Calculated properties

formula & case & method & remark & result \\
\hline
dried amorphous SiO2, with strained, exposed Si and 1.4 free OH per nm² & C atom (in C3H7Cl2Si; bonded to 2 H, C and Si) of reacted Si(nPr)Cl3 (split into C3H7Cl2Si (on O) and Cl (on Si)), coverage 0.69 per nm² & HSE06 ΔSCF on r2SCAN+rVV10 geometries & not checked against measurements; one small patch, and a learned potential made the glass; the surface is metastable, as it has a lower form; other products may be lower & core-level C 1s binding-energy shift (relative to C bonded to 2 H, C and Si in gaseous Si(nPr)Cl3) -0.50 eV \\
HfO2(-111) (monoclinic, fluorinated, F coverage 18.3 nm⁻²) & C atom (bonded to 3 H and N; one of 8 alike) of intact adsorbed Hf(NMe2)4, coverage 0.76 per nm² & r2SCAN ΔSCF on r2SCAN+rVV10 geometries & not checked against measurements; the surface is metastable, as it has a lower form; a bond of the surface opens & core-level C 1s binding-energy shift (relative to C bonded to 3 H and N in gaseous Hf(NMe2)4) 1.45 eV; initial-state part of the C 1s shift (relative to C bonded to 3 H and N in gaseous Hf(NMe2)4) 2.40 eV; final-state (screening) part of the C 1s shift (relative to C bonded to 3 H and N in gaseous Hf(NMe2)4) -0.95 eV \\
bare Ru(0001) slab & C atom (bonded to 3 H and C; one of 3 alike) of intact adsorbed NEt3, coverage 0.99 per nm² & RPBE ΔSCF on r2SCAN+rVV10 geometries & not checked against measurements; the hole is probably overscreened in this small cell; a charge-transfer final state, so the main line may lie higher & core-level C 1s binding-energy shift (relative to C bonded to 3 H and C in gaseous NEt3, after adding the adsorbate-free surface's work function) 0.12 eV \\
0.5 ML O(3-fold hollow)/Mo(110)-(2×1) & C atom (bonded to O and 2 C; one of 2 alike) of intact adsorbed acetylacetone (enol), coverage 0.89 per nm² & r2SCAN ΔSCF on r2SCAN+rVV10 geometries & not checked against measurements; at best metastable, as a reacted form is lower & core-level C 1s binding-energy shift (relative to C bonded to O and 2 C in gaseous Hacac, 1.31, 1.38 and 1.49 Å from its heavy neighbours, after adding the adsorbate-free surface's work function) -1.81 eV; initial-state part of the C 1s shift (relative to C bonded to O and 2 C in gaseous Hacac, 1.31, 1.38 and 1.49 Å from its heavy neighbours, after adding the adsorbate-free surface's work function) 1.73 eV; final-state (screening) part of the C 1s shift (relative to C bonded to O and 2 C in gaseous Hacac, 1.31, 1.38 and 1.49 Å from its heavy neighbours, after adding the adsorbate-free surface's work function) -3.54 eV \\
bare Si(100) p(2×2) surface with tilted dimers & C atom (bonded to 3 H and N; one of 2 alike) of intact adsorbed HNMe2, coverage 0.85 per nm² & r2SCAN ΔSCF on r2SCAN+rVV10 geometries & not checked against measurements & core-level C 1s binding-energy shift (relative to C bonded to 3 H and N in gaseous HNMe2) 0.11 eV; initial-state part of the C 1s shift (relative to C bonded to 3 H and N in gaseous HNMe2) 2.14 eV; final-state (screening) part of the C 1s shift (relative to C bonded to 3 H and N in gaseous HNMe2) -2.03 eV \\
hydroxylated α-Al2O3(0001) (15.3 bridging OH/nm²) & C atom (bonded to 3 H and C; one of 4 alike) of intact adsorbed Hf(OEt)4, coverage 0.73 per nm² & r2SCAN ΔSCF on r2SCAN+rVV10 geometries & not checked against measurements & core-level C 1s binding-energy shift (relative to C bonded to 3 H and C in gaseous Hf(OEt)4) -0.81 eV; initial-state part of the C 1s shift (relative to C bonded to 3 H and C in gaseous Hf(OEt)4) 0.02 eV; final-state (screening) part of the C 1s shift (relative to C bonded to 3 H and C in gaseous Hf(OEt)4) -0.83 eV \\